formula & symmetry & system & method & remark & work function [eV] \\
\hline
cubic TiTaMoRh intermetallic & F4̄3m, No. 216 & (110) slab, d_slab = 4.4 Å & PBEsol & - & 4.44 \\
SrLaGa2 & P21/m & (010) surface, 4.3 Å film & r²SCAN+SOC & - & 2.45 \\
tetragonal Fe₂Pt₃Ni intermetallic & P4/mmm, No. 123 & (110) slab, d_slab = 7.6 Å & vdW-DF-C09 & - & 4.86 \\
MoSi2-type AlAu₂ & I4/mmm, No. 139 & (101) slab, d_slab = 15.6 Å & PBEsol & - & 4.84 \\
tetragonal lanthanum gallium oxide La₃GaO & P4/mmm, No. 123 & (110) slab, d_slab = 10.7 Å & rMS-RPBEl & - & 2.55 \\
Ti5Pt4Pd & P4/mmm & (110) surface, 5.9 Å film & PBEsol & - & 4.30 \\
tetragonal manganese gallium germanide MnGaGe & I4/mmm, No. 139 & (001) slab, d_slab = 11.5 Å & r2SCAN & - & 4.86 \\
cubic MoMnFeGa intermetallic & F4̄3m, No. 216 & (110) slab, d_slab = 4.1 Å & PBEsol & - & 4.84 \\
Hf5Zn & Cmmm & (010) surface, 19.4 Å film & r²SCAN+SOC & - & 3.88 \\
V2NiSi2 & C2/m & (001) surface, 15.2 Å film & PBEsol & - & 4.33 \\
trigonal PtCu₄Ga intermetallic & P3̄m1, No. 164 & (112̄0) slab, d_slab = 8.3 Å & optB88-vdW & - & 4.96 \\
Nb2Ni2GeSi & Pmc21 & (010) surface, 14.2 Å film & HSE12 & - & 4.14 \\
hexagonal hafnium rhodium germanide HfRhGe & P6̄2m, No. 189 & (101̄0) slab, d_slab = 17.0 Å & HSE06 & - & 3.92 \\
tetragonal Co₂Ni₃ intermetallic & I4/mmm, No. 139 & (110) slab, d_slab = 6.9 Å & PBEsol & - & 4.90 \\
Mg2Ge & P-62m & (10-10) surface, 6.2 Å film & MS-B86bl & - & 3.83 \\
PtAgCu2 & P4/mmm & (110) surface, 7.9 Å film & r2SCAN & doubtful & 4.79 \\
monoclinic Ni₃AgSn₃ intermetallic & Cm, No. 8 & (010) slab, d_slab = 10.2 Å & r2SCAN & - & 4.51 \\
tetragonal hafnium tantalum nitride HfTaN & P4/nmm, No. 129 & (100) slab, d_slab = 6.5 Å & vdW-DF-cx & - & 2.92 \\
trigonal V₂CS₂ & P3̄m1, No. 164 & sheet, 2-layer-thick film & rMS-RPBEl & - & 5.33 \\
trigonal VWAl intermetallic & P3m1, No. 156 & (112̄0) slab, d_slab = 8.7 Å & r2SCAN & - & 4.53 \\
tetragonal Zr₂Ta₂Rh intermetallic & I4/mmm, No. 139 & (101) slab, d_slab = 6.5 Å & r2SCAN & - & 3.02 \\
trigonal Ag₂AuIn intermetallic & P3m1, No. 156 & (112̄0) slab, d_slab = 6.0 Å & r2SCAN & - & 4.30 \\
orthorhombic cobalt gallium germanide Co₆Ga₅Ge & Cmmm, No. 65 & (010) slab, d_slab = 12.1 Å & PBEsol & - & 4.88 \\
monoclinic La₄RhIn intermetallic & C2/c, No. 15 & (001) slab, d_slab = 8.4 Å & r2SCAN & - & 2.72 \\